Computed values

amorphous In-Ga-O with In:Ga = 1:5, O atom (bonded to 2 In and 2 Ga; 3.24 Å from the defect) at interstitial H (charge -1; as H on metal; nearest metals Ga at 1.6 Å, Ga at 2.1 Å, In at 2.9 Å, Ga at 3.0 Å and Ga at 3.0 Å) / LAK on r2SCAN geometries (remark: such values missed their lab check; a learned potential made the glass; usually not the lowest form at this charge) / quadrupole coupling C_Q of ¹⁷O: 1.77 MHz
amorphous In-Ga-Zn oxide (In:Ga:Zn = 1:4:1), O atom (bonded to 1 In and 2 Ga; 3.48 Å from the defect) at an O vacancy (charge 0; the missing O was bonded to 1 In, 1 Ga and 2 Zn; nearest metals Zn at 1.7 Å, In at 1.7 Å, Zn at 1.8 Å, Ga at 2.4 Å and Ga at 3.6 Å) / HSE06 on r2SCAN geometries (remark: such values missed their lab check; a learned potential made the glass) / quadrupole coupling C_Q of ¹⁷O: 5.57 MHz
amorphous multicomponent oxide with In, Ga and Zn cations in a mole ratio of 2:1:1, O atom (bonded to 2 In and 2 Zn; 3.74 Å from the defect) at an O vacancy holding one H (charge +1; as H on metal; the missing O was bonded to 3 In; nearest metals In at 1.9 Å, In at 2.1 Å, In at 2.3 Å, In at 3.1 Å and Ga at 3.3 Å) / HSE06 on r2SCAN geometries (remark: such values missed their lab check; a learned potential made the glass) / quadrupole coupling C_Q of ¹⁷O: 1.55 MHz
amorphous In-Zn-O with In:Zn = 1:2, O atom (bonded to 1 In and 3 Zn at 1.95 to 2.21 Å), defect-free quenched configuration #5 / r2SCAN with semicore states (remark: such values missed their lab check; a learned potential made the glass) / quadrupole coupling C_Q of ¹⁷O: -1.75 MHz
amorphous multicomponent oxide with In, Ga and Zn cations in a mole ratio of 10:1:1, O atom (bonded to 3 In and 1 Zn; 3.61 Å from the defect) at interstitial H (charge -1; as a hydroxyl; nearest metals In at 2.6 Å, In at 2.6 Å, In at 2.8 Å, In at 2.9 Å and Zn at 2.9 Å) / HSE06 on r2SCAN geometries (remark: such values missed their lab check; a learned potential made the glass; metals trap two of the electrons, and in HSE06 such forms are almost never as stable as charge +1; includes a lasting rearrangement of the glass; the sign means little, as η is near 1) / quadrupole coupling C_Q of ¹⁷O: -1.69 MHz
amorphous Ga-Zn-O with Ga:Zn = 2:1, O atom (bonded to 2 Ga and 1 Zn at 1.84 to 1.95 Å), defect-free quenched configuration #3 / r2SCAN with semicore states (remark: such values missed their lab check; a learned potential made the glass) / quadrupole coupling C_Q of ¹⁷O: 5.15 MHz
amorphous Ga-Zn-O with Ga:Zn = 1:2, O atom (bonded to 3 Zn; 3.40 Å from the defect) at an O vacancy holding one H (charge +1; as H on metal; the missing O was bonded to 1 Ga and 3 Zn; nearest metals Ga at 1.9 Å, Zn at 2.0 Å, Zn at 2.5 Å, Zn at 2.6 Å and Zn at 3.5 Å) / DFT (r2SCAN) (remark: such values missed their lab check; a learned potential made the glass) / quadrupole coupling C_Q of ¹⁷O: 2.89 MHz / field-gradient asymmetry η: 0.86
amorphous Ga-Zn-O with Ga:Zn = 5:1, O atom (bonded to 1 Ga and 3 Zn; 3.08 Å from the defect) at interstitial H (charge -1; as a hydroxyl; nearest metals Ga at 2.5 Å, Ga at 2.5 Å, Ga at 2.5 Å, Zn at 2.6 Å and Ga at 3.2 Å) / DFT (r2SCAN) (remark: such values missed their lab check; a learned potential made the glass; metals trap two of the electrons) / quadrupole coupling C_Q of ¹⁷O: -2.45 MHz / field-gradient asymmetry η: 0.80
amorphous In-Ga-Zn oxide (In:Ga:Zn = 1:2:1), O atom (bonded to 1 In, 2 Ga and 1 Zn; 3.58 Å from the defect) at interstitial H (charge -1; as H on metal; nearest metals Ga at 1.6 Å, In at 2.1 Å, Zn at 2.9 Å, Zn at 3.4 Å and Zn at 3.4 Å) / DFT (r2SCAN) (remark: such values missed their lab check; a learned potential made the glass; usually not the lowest form at this charge; includes a lasting rearrangement of the glass) / quadrupole coupling C_Q of ¹⁷O: 4.03 MHz / field-gradient asymmetry η: 0.61
amorphous In-Ga-O with In:Ga = 1:1, O atom (bonded to 2 In and 2 Ga; 3.23 Å from the defect) at interstitial H (charge -1; as H on metal; nearest metals Ga at 1.8 Å, In at 2.1 Å, In at 2.3 Å, In at 3.0 Å and Ga at 3.3 Å) / LAK on r2SCAN geometries (remark: such values missed their lab check; a learned potential made the glass; usually not the lowest form at this charge) / quadrupole coupling C_Q of ¹⁷O: 2.35 MHz
amorphous In-Zn-O with In:Zn = 2:1, O atom (bonded to 2 In and 2 Zn at 1.95 to 2.26 Å), defect-free quenched configuration #3 / r2SCAN with semicore states (remark: such values missed their lab check; a learned potential made the glass; the sign means little, as η is near 1) / quadrupole coupling C_Q of ¹⁷O: 2.80 MHz
amorphous In-Ga-Zn oxide (In:Ga:Zn = 2:1:2), O atom (bonded to 1 Ga and 2 Zn; 2.87 Å from the defect) at two interstitial H from a split H2 (charge 0; as one H on metal and a hydroxyl; the metals nearest to either H are Zn at 1.6 Å, In at 2.7 Å, In at 2.8 Å, Zn at 2.8 Å and In at 3.1 Å) / LAK on r2SCAN geometries (remark: such values missed their lab check; a learned potential made the glass) / quadrupole coupling C_Q of ¹⁷O: 4.25 MHz
amorphous InGaZnO4 (cooled at 3 K/ps), O atom (bonded to 2 Ga and 1 Zn; 3.18 Å from the defect) at an O vacancy with one H 4.4 Å away (charge +1; as H on metal; the missing O was bonded to 2 Ga and 1 Zn; the metals nearest to the vacant site are Ga at 1.8 Å, Ga at 2.0 Å, Zn at 2.7 Å, Zn at 2.9 Å and Zn at 3.2 Å) / LAK on r2SCAN geometries (remark: such values missed their lab check; a learned potential made the glass) / quadrupole coupling C_Q of ¹⁷O: 4.30 MHz
amorphous In-Ga-O with In:Ga = 1:2, O atom (bonded to 2 In and 1 Ga; 3.84 Å from the defect) at interstitial H (charge -1; as a hydroxyl; nearest metals Ga at 2.5 Å, In at 2.7 Å, Ga at 3.1 Å, In at 3.2 Å and Ga at 3.2 Å) / DFT (r2SCAN) (remark: such values missed their lab check; a learned potential made the glass; the structure isn't a minimum in HSE06; metals trap two of the electrons, and in HSE06 such forms are almost never as stable as charge +1; includes a lasting rearrangement of the glass) / quadrupole coupling C_Q of ¹⁷O: 5.60 MHz / field-gradient asymmetry η: 0.38
amorphous In-Ga-Zn oxide (In:Ga:Zn = 3:1:1), O atom (bonded to 3 In and 1 Zn; 2.99 Å from the defect) at an O vacancy holding one H (charge +1; as H on metal; the missing O was bonded to 2 In and 1 Ga; nearest metals Ga at 1.8 Å, In at 2.1 Å, In at 2.6 Å, In at 3.2 Å and In at 3.7 Å) / DFT (r2SCAN) (remark: such values missed their lab check; a learned potential made the glass) / quadrupole coupling C_Q of ¹⁷O: 2.31 MHz / field-gradient asymmetry η: 0.27
amorphous In-Ga oxide (In:Ga = 2:1), O atom (bonded to 3 In and 1 Ga; 2.89 Å from the defect) at an O vacancy holding one H (charge -1; as H on metal; the missing O was bonded to 4 In; nearest metals In at 2.1 Å, In at 2.2 Å, In at 2.3 Å, In at 2.4 Å and Ga at 2.7 Å) / DFT (r2SCAN) (remark: such values missed their lab check; a learned potential made the glass; it may ionize in a larger cell; metals trap two of the electrons, and in HSE06 such forms are almost never as stable as charge +1) / quadrupole coupling C_Q of ¹⁷O: -2.60 MHz / field-gradient asymmetry η: 0.29
amorphous multicomponent oxide with In, Ga and Zn cations in a mole ratio of 1:1:4, O atom (bonded to 2 In and 2 Zn; 3.49 Å from the defect) at an O vacancy with one H 3.4 Å away (charge -1; as H on metal; the missing O was bonded to 1 Ga and 2 Zn; the metals nearest to the vacant site are Zn at 1.6 Å, Zn at 1.7 Å, Zn at 2.1 Å, Zn at 2.2 Å and Zn at 3.3 Å) / HSE06 on r2SCAN geometries (remark: such values missed their lab check; a learned potential made the glass; it may ionize in a larger cell; metals trap two of the electrons, and in HSE06 such forms are almost never as stable as charge +1; includes a lasting rearrangement of the glass) / quadrupole coupling C_Q of ¹⁷O: -1.99 MHz
amorphous In-Ga-Zn oxide (In:Ga:Zn = 1:3:6), O atom (bonded to 3 Zn; 3.09 Å from the defect) at an O vacancy holding one H (charge +1; as H on metal; the missing O was bonded to 1 Ga and 3 Zn; nearest metals Zn at 1.8 Å, Zn at 1.8 Å, Zn at 2.7 Å, Zn at 2.9 Å and Ga at 2.9 Å) / HSE06 on r2SCAN geometries (remark: such values missed their lab check; a learned potential made the glass; includes a lasting rearrangement of the glass) / quadrupole coupling C_Q of ¹⁷O: 5.65 MHz
amorphous multicomponent oxide with In, Ga and Zn cations in a mole ratio of 3:2:1, O atom (bonded to 2 In and 2 Ga; 3.40 Å from the defect) at interstitial H (charge +1; as a hydroxyl; nearest metals Ga at 2.5 Å, In at 2.6 Å, In at 2.8 Å, In at 3.1 Å and In at 3.3 Å) / LAK on r2SCAN geometries (remark: such values missed their lab check; a learned potential made the glass) / quadrupole coupling C_Q of ¹⁷O: -2.17 MHz
amorphous Ga-Zn oxide (Ga:Zn = 1:1), O atom (bonded to 2 Ga and 2 Zn; 3.82 Å from the defect) at an O vacancy holding one H (charge +1; as H on metal; the missing O was bonded to 2 Ga and 1 Zn; nearest metals Ga at 1.8 Å, Ga at 1.9 Å, Zn at 2.6 Å, Zn at 2.9 Å and Ga at 3.3 Å) / LAK on r2SCAN geometries (remark: such values missed their lab check; a learned potential made the glass; the sign means little, as η is near 1) / quadrupole coupling C_Q of ¹⁷O: 1.83 MHz
amorphous multicomponent oxide with In, Ga and Zn cations in a mole ratio of 5:1:3, O atom (bonded to 1 In and 3 Zn; to 2 In and 2 Zn without the defect; 2.72 Å from the defect) at interstitial H (charge -1; as H on metal; nearest metals In at 1.8 Å, In at 1.9 Å, Zn at 2.8 Å, Ga at 2.9 Å and Zn at 3.2 Å) / DFT (r2SCAN) (remark: such values missed their lab check; a learned potential made the glass; usually not the lowest form at this charge) / quadrupole coupling C_Q of ¹⁷O: 2.39 MHz / field-gradient asymmetry η: 0.58
amorphous In-Zn-O with In:Zn = 1:3, O atom (bonded to 1 In and 2 Zn; 2.47 Å from the defect) at interstitial H (charge -1; as H on metal; nearest metals Zn at 1.6 Å, Zn at 1.7 Å, In at 3.0 Å, Zn at 3.0 Å and In at 3.1 Å) / HSE06 on r2SCAN geometries (remark: such values missed their lab check; a learned potential made the glass; the structure isn't a minimum in HSE06; usually not the lowest form at this charge) / quadrupole coupling C_Q of ¹⁷O: 5.57 MHz
amorphous In-Ga-Zn oxide (In:Ga:Zn = 4:1:1), O atom (bonded to 3 In at 2.08 to 2.33 Å), defect-free, quenched sample 7 / r2SCAN with semicore states (remark: such values missed their lab check; a learned potential made the glass) / quadrupole coupling C_Q of ¹⁷O: -2.47 MHz
amorphous In-Ga-Zn oxide (In:Ga:Zn = 2:3:1), O atom (bonded to 1 In, 1 Ga and 1 Zn; 3.86 Å from the defect) at interstitial H (charge -1; as H on metal; nearest metals Zn at 1.6 Å, Ga at 1.7 Å, Ga at 3.2 Å, Ga at 3.5 Å and Zn at 3.6 Å) / HSE06 on r2SCAN geometries (remark: such values missed their lab check; a learned potential made the glass; usually not the lowest form at this charge) / quadrupole coupling C_Q of ¹⁷O: 5.45 MHz